Simulation summary

* ordered MgSe0.5S0.5 (P3m1, No. 156), missing Se atom: r2SCAN with HSE06 band edges zero-phonon line for hole capture in charge state +1 1.95 eV, E_rel (h⁺ capture at q = +1) 1.35 eV, average vibrational quantum for hole capture by a center of charge +1 25 meV, lower bound on the Huang–Rhys factor S for hole capture in charge state +1 54.1, classical hole capture barrier (q = +1) 0.07 eV
* In2S3 (I4_1/amd, No. 141), Zn atom occupying an In lattice site, Wyck. 8e, frac. coords [0, 0.25, 0.2]: r2SCAN with HSE06 band edges number of unpaired electrons (q = +2) 1, number of unpaired electrons (q = +1) 0.00, number of unpaired electrons (q = 0) 1, number of unpaired electrons (q = -1) 0.00
* In2TeSe2 (I4_1md, No. 109), Co atom occupying an In lattice site, in the growth environment that most promotes this defect: r2SCAN+rVV10 with HSE06 band edges ΔEf(q = +2) with the Fermi energy at the VBM 1.75 eV, ΔEf(q = +1) with the Fermi energy at the VBM 1.41 eV, ΔEf(q = 0) with the Fermi energy at the VBM 1.37 eV, ΔEf(q = -1) with the Fermi energy at the VBM 2.10 eV, ΔEf(q = -2) with the Fermi energy at the VBM 4.65 eV
* beta-MoB2, dilute Al dopant: r²SCAN (remark: it replaces Mo) ΔH_sol at saturation 0.47 eV, solute-induced volume change -0.6 Å³ per solute atom
* TiPbO3 (C2/c, No. 15), O interstitial: HSE (remark: further charges may be stable) (0/2-) CTL above the VBM 1.85 eV, (0/2-) CTL below the CBM 2.01 eV
* monoclinic HfO2 (P2_1/c, No. 14), Li at an interstitial site adjacent to an Y atom occupying a Hf lattice site: HSE net spin moment at charge +1 1 Bohr magnetons, net spin moment at charge 0 0 Bohr magnetons
* AgBi3O10P2 (P1, No. 1), F atom occupying an O lattice site, Wyckoff position 1a (0.82, 0.35, 0.01): r2SCAN with HSE06 band edges number of unpaired electrons (q = +1) 0.00, number of unpaired electrons (q = 0) 1, number of unpaired electrons (q = -1) 0.00
* Ag5KS3 (P-62c, No. 190): r2SCAN with HSE06 band edges (remark: only lower bounds) p-type Fermi-level pinning energy relative to the valence band maximum -0.04 eV, n-type doping limit below the CBM -0.39 eV